DFT results

NiAl3 (space group Pnma), cementite-type structure, axes c < a < b, in tension along [100], other stresses relaxed by r2SCAN => interatomic distance of the most elongated Ni-Al neighbor pair at 12.5% strain in tension 2.819 angstrom, interatomic distance of the most elongated Ni-Al neighbor pair at 15% strain in tension 2.922 angstrom